Computed values

[PBEsol] ZrSe2 [C2/m] (remark: without LO-TO splitting): highest zone-center phonon frequency = 264 cm-1
[rSCAN] RhPt intermetallic [R-3m, rhombohedral] (remark: doubtful): energy relative to the P4/mmm structure = 9.13 meV/atom